Calculated properties

formula	space group	case	functional	mean atomic volume [Å^3/atom]
Li2AuAgSn2	P-6m2, No. 187	biaxial ε∥ = +2%, (0001) plane	RPBE+D3	20.5
InGaSc2N4	P-42m, No. 111	-	SevenNet-l3i5+D3(BJ) (machine-learned potential)	13.8